Calculated properties

Compound, Space group, System, Functional, Calculated energy band gap [eV], experiment
orthorhombic Sn3Si2Ge, "Imm2, #44", -1% isotropic strain within the (001) plane, HSE06 hybrid DFT, 0.74, -
triclinic V2O5, "P-1, #2", pressure: 6 GPa, HISS, 3.98, V2O5 (Pmmn) at ambient pressure: band gap = 2.23 eV